- amorphous SiO2 with 4.1 OH per nm², reaction [C4H12NSi]* + Mo(PhEt)2 → [C4H12NSi]Mo(PhEt)* + PhEt (Mo(PhEt)2 = bis(ethylbenzene)molybdenum) at a full inhibitor layer of bis(dimethylamino)dimethylsilane (bound by SiMe2(NMe2)2 + H* → SiC4H12N* + C2H7N; 2.1 per nm²), 1.45 nm² cell, gas at 10 Pa: transition-state theory on r²SCAN+rVV10 (remark: not checked against measurements; from a constrained structure, not a true saddle; one patch of a glass that a learned potential made; the slab has a lower form; with estimated vibrations) log₁₀ of the net reaction rate per surface site (s⁻¹) at 150 °C, side reactions ignored -18.8, log₁₀ of the net reaction rate per surface site (s⁻¹) at 250 °C, side reactions ignored -15.1, log₁₀ of the net reaction rate per surface site (s⁻¹) at 350 °C, side reactions ignored -12.7
- hydrolytic cleavage of the silicon–oxygen bond of the SiO2 model compound Si(OH)2F-OSiH3 by H3O⁺ in aqueous acid, 1 further explicit water, etchant at 1 mol/L, associative path: PBE0-D3(BJ)/SMD//B3LYP-D4 (remark: this method missed its lab check; the change with temperature is unreliable; a structure keeps a stray imaginary mode; with so few waters the separated reactants lie too high, so the etchant seems too reactive) log10(k_Eyring/s⁻¹) per bond at 80 °C with 1 mol/L etchant -1.0, log10(k_Eyring/s⁻¹) per bond at 160 °C with 1 mol/L etchant 0.1
- (2×1) reconstruction of clean Si(001), band of the Si-As stretch of AsH2 bonded to Si (mixed with the motion of the slab's own bonds; one mode per cell) at the reacting site after the step AsH3(g) → AsH2* + H* (at the two atoms of one dimer (bare Si and bare Ge)), computational cell 2.4 nm² in area: rev-vdW-DF2 (remark: not checked against measurements; the product may have lower forms; less sure, as it couples to atoms that were held) surface-normal component of the infrared intensity per cell 1.2 km/mol
- Cu [Fm-3m], free-standing 2.32 nm thick (100) film, 13 atomic layers, 300 K, current along [011], by projection on atomic spheres: DFT (r2SCAN) layer-resolved ballistic conductance fraction (layer 1 from the top) 7.2 %, layer-resolved ballistic conductance fraction (layer 2 from the top) 7.6 %, layer-resolved ballistic conductance fraction (layer 3 from the top) 7.8 %, layer-resolved ballistic conductance fraction (layer 4 from the top) 7.9 %, layer-resolved ballistic conductance fraction (layer 5 from the top) 7.8 %, layer-resolved ballistic conductance fraction (layer 6 from the top) 7.8 %
- Mg substituting for one Al atom in the top layer of Al/Sc-terminated Al3Sc(111): RPBE on rescaled rev-vdW-DF2 geometries (remark: the same calculation in rev-vdW-DF2 missed its lab check on pure metals) substitutional formation energy E_form (Mg supplied by solid magnesium, Al removed to solid aluminum) 0.40 eV, impurity segregation energy, E(this site) − E(same site type 4.9 Å deep) -0.16 eV
- amorphous oxide with a metal composition of In:Ga:Zn = 2:1:1, In atom (neighbours O at 2.01, 2.07, 2.07 and 2.25 Å; nearest metal Zn at 3.16 Å; 2.31 Å from the defect) at an O vacancy (charge +1; the missing O was bonded to 1 In, 1 Ga and 1 Zn; nearest metals Ga at 1.6 Å, In at 2.3 Å, Zn at 2.6 Å, Ga at 3.4 Å and Zn at 3.5 Å): HSE06 on r²SCAN geometries (remark: not checked against measurements; a learned potential made the glass; this method's Ga and In couplings were 30 to 70% too small in two measured radicals; the isotropic part lacks core polarization; this form is never the stable one in HSE06) A_iso(¹¹⁵In) 254 MHz, smallest-magnitude eigenvalue of the In-115 hyperfine matrix 220 MHz, principal ¹¹⁵In hyperfine coupling constant of intermediate magnitude 223 MHz, principal value of A(¹¹⁵In) with the largest magnitude 318 MHz
- low-density a-InGaZnO4 (ρ = 5.24 g/cm³), O atom (neighbours Zn at 1.96 Å (which has 4 O), Ga at 1.97 Å (4 O), Zn at 2.12 Å (3 O), In at 2.32 Å (4 O); 3.11 Å from the defect) at an O vacancy (charge +1; the missing O was bonded to 1 In and 3 Zn; nearest metals In at 1.9 Å, Zn at 2.3 Å, Zn at 2.3 Å, Zn at 2.5 Å and Ga at 3.8 Å): DFT (r2SCAN) (remark: a learned potential made the glass; this form is never the stable one in HSE06) site-projected s spin magnetisation (PAW sphere) 0.013 electrons, on-site p spin magnetisation within the PAW radius 0.077 electrons
- a free-standing (001) film of 6 cation layers cut from tetragonal (P42/nmc) ZrO2, indexed on a 3.6 × 3.6 × 5.2 Å cell, with 1 × (3 O replaced by 2 N) on each face per 26 Å² cell: HSE06 on r²SCAN+rVV10 geometries (remark: not checked against measurements; it may have no barrier to the lower form; only metastable; the k-mesh can miss a band edge) χ (bulk CBM, two-surface average) 0.99 eV
- an isolated pair of neutral Pd and Lu atoms, lowest electronic state found, classical scattering by the repulsive part of the potential, by centre-of-mass energy: scalar-relativistic CCSD(T) (remark: not checked against measurements) momentum-transport cross section for collisions at 100 eV 4.79 Å², momentum-transport cross section for collisions at 300 eV 3.20 Å²
- wurtzite AlN with Ca on 4.17% of the cation sites and Ti on 4.17% of the cation sites, stress-free, one quasi-random Al44Ca2Ti2N48 cell, lowest unconstrained path found for polarization reversal in 48 formula units: DFT (r2SCAN) (remark: not checked against measurements) ΔEsw (switching barrier) 77.3 meV per formula unit
- bare TiN(100) surface, reaction PhNMe2 → C8H10N* + H* (by C-H scission, on the surface's metal atoms; PhNMe2 = N,N-dimethylaniline), 1.16 nm² of surface per supercell: rev-vdW-DF2//r²SCAN+rVV10 (remark: r2SCAN+rVV10 missed its lab check on barriers) activation barrier relative to the adsorbed state 1.70 eV, transition-state energy relative to the separated reactants 0.50 eV
- gas-phase reaction SiMe3(NMe2) + H2O → SiMe2(NMe2)(OH) + CH4: ωB97M-V//PBE0-D3(BJ) ΔH_rxn at 298 K -112.4 kJ/mol, G(products) − G(reactants) at 298 K and 1 bar -110 kJ/mol, G(products) − G(reactants) at 500 K and 1 bar -108 kJ/mol, G(products) − G(reactants) at 700 K and 1 bar -106 kJ/mol